Calculated properties

r2SCAN+rVV10 gives the band of the umbrella of CH3 bonded to C (6 modes per cell) at the reacting site after the step O-H* + Hf(OiPr)4 → O-Hf(OiPr)3* + iPrOH on OH-terminated α-cristobalite SiO2(101) with 4.9 single Si-OH groups per nm² (lateral cell size 1.6 nm²) (remark: not checked against measurements; the product may have lower forms) an out-of-plane IR intensity per cell of 22 km/mol.

PBEsol gives an isolated S adatom on Re(0001) (remark: not checked against measurements) an adatom binding energy relative to the free atom (negative = bound) of -6.294 eV.

PBEsol gives nickel (No. 225) (shear plane (001), shear direction [110], remaining stresses zero) a net magnetisation per cell of 1 atoms at 0% shear deformation of 0.62 μB, a net magnetisation per cell of 1 atoms at 1.4% shear deformation of 0.62 μB, a net magnetisation per cell of 1 atoms at 3.5% shear deformation of 0.62 μB, a net magnetisation per cell of 1 atoms at 7% shear deformation of 0.62 μB, a net magnetisation per cell of 1 atoms at 10.5% shear deformation of 0.62 μB and a net magnetisation per cell of 1 atoms at 14% shear deformation of 0.62 μB.

r2SCAN ΔSCF on HSE06 geometries gives an N atom (bonded to 3 Si at 1.71 to 1.75 Å; 2.8 Å from the defect's centre; 6.4 Å into the amorphous Si3N4 from the other interface) at an N vacancy (charge +1; 6.2 Å into the amorphous Si3N4 from the interface) in a stack of layer of SiO2 on top of Si3N4 (remark: atoms' shifts narrowly missed their lab check; one small model of the interface) a N 1s chemical shift relative to the same atom in the absence of the defect of 0.31 eV.

PBEsol ΔSCF on r2SCAN+rVV10 geometries predicts that a surface O atom (bonded to 2 Hf, and to Al of the adsorbate; 0.7 Å below the adsorbate-free surface's top heavy atom) beside the adsorbed product of the step O-H* + O-AlMe(OiPr)* → (O)2Al(OiPr)* + CH4 (earlier: AlMe2(OiPr) monomer binds at O-H and loses Me as CH4) on hydroxylated (-111) surface of monoclinic HfO2 with 2.3 terminal and 2.3 bridging OH groups per nm² (coverage 0.76 × 10¹⁴ cm⁻²) (remark: its lab check passed, but had no case like this; the product may have lower forms) has an O 1s binding energy (referenced to the vacuum level of the adsorbate-free surface, calibrated to one measured line) of 535.24 eV and an O 1s core-level shift with respect to the substrate line of -0.11 eV.

rev-vdW-DF2//r2SCAN+rVV10 gives the reaction C3H8(g) → CH(CH3)2* + H* (dissociative adsorption; CH(CH3)2 goes to the Ga atom and H to the N atom) at two bonded surface atoms (bare Ga and bare N) on clean GaN(11-20) (1.14 nm² cell) (remark: not checked against measurements) a ΔE_ads of the pre-reaction complex (negative when bound) of -0.41 eV and a final-state energy referenced to the separated reactants of -0.75 eV.

LAK on r2SCAN geometries predicts that an O atom (bonded to 2 In and 1 Ga; to 2 In and 2 Ga without the defect; 3.82 Å from the defect) at an O vacancy (charge +2; the missing O was bonded to 1 In, 2 Ga and 1 Zn; nearest metals Ga at 2.1 Å, Ga at 2.3 Å, In at 2.7 Å, Ga at 3.0 Å and Zn at 3.0 Å) in amorphous mixed oxide of indium, gallium and zinc in the atomic proportions 2:1:1 (remark: such values missed their lab check; a learned potential made the glass; includes a lasting rearrangement of the glass) has a ¹⁷O C_Q of 2.70 MHz.

RPBE-D3//r2SCAN+rVV10 predicts that pyridine adsorbed on hydroxylated monoclinic ZrO2(001), with 7.5 bridging OH per nm² (molecular adsorption, coverage 0.93 nm⁻²) (remark: not checked against measurements) has an adsorbate binding energy Eb (more negative = stronger binding) of -0.78 eV.

HSE06 gives the boron–vacancy complex (B_{Si}–V_{O}) in hafnon (hafnium orthosilicate) (charge +2, spin 1/2, about Cs symmetry, nucleus: Hf with 7 O at 2.08 to 2.25 Å, 2.25 Å from the atom with the most spin) a Voronoi spin population of the atom of -0.011 electrons, a local p-channel spin population (PAW-sphere projection) of -0.001 electrons and a d-projected spin magnetization within the atom's PAW sphere of -0.009 electrons.

PBE0-D3(BJ)/SMD//B3LYP-D4 gives the aqueous cleavage of the Hf-N bond of Hf(NH2)3-NHHf(NH2)3 (a cluster model of a nitrogen-rich nitride of Hf) by H2O2 (keeping its O-O bond) (extra explicit waters: 3, etchant: 1 M, path: new group binds to the metal first) (remark: this method missed its lab check; in ωB97M-V/SMD it lies below a neighboring minimum, so is no barrier from that side; includes the metal's uptake of water; the metal may hold too few waters; forms with a further bridge, which can be much lower, were left out) a G(TS1) − G(separated reactants) for Hf–O formation at 25 °C of -321.7 kJ mol⁻¹.

r2SCAN+rVV10 gives the restructured bare (0001) surface of β-Si3N4 following adsorption of 4.0 hydrogen atoms per square nanometer (lateral cell area of 1.50 nm²) an initial-state mean Bader charge of the surface nitrogen atoms that go on to bond 1 added H of -2.25 e, a ⟨q_Bader⟩ after modification, surface N coordinated by 1 added H of -1.97 e, an initial mean bond distance to back-bonded Si neighbors, intact bonds, for surface N that takes up 1 added H of 1.652 angstrom and a ⟨d(N–Si)⟩ of the intact back bonds after modification for surface N bonded to 1 of the added H atoms of 1.755 angstrom.

LAK on r2SCAN geometries gives an O atom (bonded to 2 In and 2 Zn; to 1 In and 3 Zn without the defect; 2.90 Å from the defect) at interstitial H (charge -1; as a hydroxyl; nearest metals Zn at 2.3 Å, Zn at 2.5 Å, In at 2.6 Å, In at 2.6 Å and In at 2.8 Å) in amorphous oxide of In and Zn in the atomic ratio 1:2 (remark: such values missed their lab check; a learned potential made the glass; it may ionize in a larger cell; metals trap two of the electrons, and in HSE06 such forms are almost never as stable as charge +1; includes a lasting rearrangement of the glass) a ¹⁷O C_Q of -2.73 MHz.

harmonic transition-state theory on optB88-vdW//rev-vdW-DF2 gives the splitting of surface-bound Si2Cl6 into adsorbed SiCl2SiCl3 and one chlorine adatom on the silicon-terminated (10-12) face of TaSi2 precovered with 15.7 fluorine atoms per square nanometer (simulation cell of 1.53 nm² in the surface plane) (remark: the same calculation in rev-vdW-DF2 missed its lab check on clean surfaces' barriers; the surface itself rearranges; the layer rearranges into a lower form than its reference; the layer has a lower arrangement that the search missed; the barrier may be far too high, as the path may not begin at the reactant's lowest pose; counts from the reactant's rearranged layer; the top may be too high, as its layer is in a higher form than the reactant's; the search may have missed a lower arrangement of the layer; may include a further rebuilding of the surface; no saddle was found on the path; may be too fast, as any rise to the separated fragments isn't counted) a log10 of the forward rate constant in s⁻¹ at 200 °C of -10.2, a log10 of the forward rate constant in s⁻¹ at 300 °C of -6.0 and a log10 of the forward rate constant in s⁻¹ at 400 °C of -3.0.

LDA gives defective WZ Al0.75Sc0.25N ([V_cation] = 2.08% of cation sites, [V_N] = 2.08% of N sites, mutually compensating) (no applied stress, one quasirandom Al35Sc12N47 supercell, single-domain homogeneous reversal by way of the h-BN-type structure) a Psp (half the switching charge along c) of 102.4 μC/cm2.

LAK on r2SCAN geometries gives an O atom (bonded to 1 In, 1 Ga and 2 Zn at 1.81 to 2.48 Å) in amorphous mixed oxide of indium, gallium and zinc in the atomic proportions 1:3:2 (undefected host, quenched structure no. 8) (remark: such values missed their lab check; a learned potential made the glass) a ¹⁷O C_Q of -2.47 MHz.

PBEsol on HSE06 geometries predicts that an O vacancy (charge 0; 2.2 Å into the amorphous SiO2 from the interface; nearest its centre are Si at 1.3 Å, Si at 1.4 Å and O at 2.3 Å) in a stack of SiO2-capped Si0.5Ge0.5(001) pseudomorphically strained to silicon (remark: atoms' shifts narrowly missed their lab check; one small model of the interface; the alloy is an ordered stand-in) has a defect-induced initial-state O 1s core-level shift for one atom 4.0 Å from the defect center of 0.02 eV and a defect-induced initial-state Si 2p core-level shift for one atom 4.0 Å from the defect center of 0.06 eV.

r2SCAN+rVV10 on rev-vdW-DF2 geometries predicts that an ordered monolayer of the sulfonic acid C18H38O3S (R-SO3H → RSO3* + ½ H2, R = octadecyl) on pristine (110) face of NiAl (remark: not checked against measurements; a small difference, which magnifies errors) has a ΔE per added molecule (3.46 → 4.33 molecules/nm², ΔE < 0 favorable) of -3.2 eV.

optB88-vdW//rev-vdW-DF2 gives the reaction Al(C2H5)2(acac)* → Al(C2H5)(acac)* + C2H5* on Al-terminated Ni2Al3(10-11) (acac: acetylacetonate) (remark: this method puts whole depositions too far uphill) a reaction energy with each species adsorbed separately of -0.45 eV.

transition-state theory on RPBE//r2SCAN+rVV10 gives the reaction O-Ta(NtBu)(NEt2)2* + H2O → O-Ta(NtBu)(NEt2)(OH)* + HNEt2 (co-reactant's ligand exchange; following O-H* + Ta(NtBu)(NEt2)3 → O-Ta(NtBu)(NEt2)2* + HNEt2; the grafted Ta is bonded to one O and one OH of the surface) on hydroxylated h-La2O3(0001) with 10.0 OH/nm² (1.20 nm² slab cell) (remark: r2SCAN+rVV10 missed its lab check on barriers; the barrier may be largely the molecule's release from another site) a log10 of the surface reaction rate constant in s⁻¹, starting from the adsorbed state, at 100 °C of 8.1.

rev-vdW-DF2 gives the band of the antisymmetric C-H stretch of CH3 bonded to C (the 3rd highest in wavenumber of 3 such; one mode per cell) at the reacting site after the step ZnEt2 → ZnEt* + Et* on bare Rh(111) (1.0 nm² cell) (remark: such values missed their lab check in r2SCAN+rVV10; the product may have lower forms) a wave number (harmonic) of 2910 cm-1.

r2SCAN with semicore states gives a Ga atom (bonded to 4 O at 1.83 to 1.87 Å) in amorphous oxide of In and Ga in the atomic ratio 1:2 (undefected host, quenched structure no. 4) (remark: such values missed their lab check; a learned potential made the glass; the sign means little, as η is near 1) a NQCC C_Q for Ga-71 of 12.8 MHz.

CCSD(T) with measured sublimation enthalpies gives the reaction 3 WO2Cl2(g) + 2 CH3CH2I(g) → W(s) + 2 WOCl3(g) + 4 CO(g) + 4 H2(g) + 2 HI(g) a heat of reaction at 298 K (ΔH) of 7.77 eV.

r2SCAN gives W substituting for Ru at the coincidence interface of RuAl(110) with Si-terminated 3C-SiC(111) (substitutional solute on the Ru sublattice at 3.2 Å from the interfacial plane, 1.64 nm² per solute, 13:20 supercell matching, rotation 16.1°, in-plane strain in SiC of 0.8% and -1.3%) (remark: not checked against measurements; an idealized interface, with no sites tried inside the SiC; the host has moments that may be an artifact) a segregation energy relative to a substitutional site in bulk RuAl (negative = favorable segregation) of 0.00 eV.

HSE06 gives V_O + N near the interface of amorphous SiO2 on beta-Ga2O3(-201) (1.0 Å into β-Ga2O3 from interface 1) (remark: one site in one model) a total spin magnetization in charge state +1 of 0.00 μB, a N–O bond length, the shortest bond of the N atom, in charge state +1 of 1.420 angstrom and a partial charge of the nitrogen atom from intrinsic atomic orbitals, charge state +1 of -0.47 e.